Task: estimate the BEEF-vdW result for In2CO in No. 166.
Answer: volume 15 Å3/atom

Q: What does DFT (r2SCAN) give for CsLaTeSe in No. 160?
A: The conduction-band effective mass is 0.70 m₀.

When P (black phosphorus, Cmce) is measured, the band gap is 0.3 eV (bulk).
Task: estimate the r2SCAN+D3(BJ) result for P in Amm2.
Answer: computed lowest direct bandgap 1.308 eV

Q: What does WC give for bismuth oxyselenide in No. 139 (-1.5% biaxial strain in the (110) plane)?
A: The computed lowest direct bandgap is 1.417 eV.

Q: What does DFT (r2SCAN) give for RbKLi2Se2 in P4mm (-3% biaxial strain in the (110) plane) (remark: without LO-TO splitting)?
A: The highest Γ-point phonon frequency is 375 cm^-1.

Q: What does DFT (r2SCAN) give for La2Ni2Al in Immm?
A: The formation energy per atom is -0.4 eV atom⁻¹.

Q: What does rev-vdW-DF2 give for HfTiNb8 in Cmmm (+4.5% biaxial strain in the (010) plane)?
A: The volume is 19 Å3/atom.

Q: What does hybrid DFT (HSE06) give for PbRuTeO6 in No. 149 (at 5 GPa)?
A: The highest spin moment of any atom is 1.296 μ_B.